Calculated properties

amorphous InGaZnO4 of low density (4.75 g/cm³), H atom (neighbours Ga at 1.61 Å (which has 3 O), Ga at 1.91 Å (4 O); nearest O at 2.31 and 2.47 Å) at an O vacancy with one H 4.1 Å away (charge 0; as H on metal; the missing O was bonded to 1 In and 2 Ga; the metals nearest to the vacant site are In at 1.7 Å, Ga at 2.3 Å, Zn at 2.3 Å, Zn at 3.8 Å and Ga at 3.8 Å) / r2SCAN (remark: a learned potential made the glass; this form is never the stable one in HSE06) / spin-up minus spin-down s-electron count in the atomic PAW sphere 0.004 electrons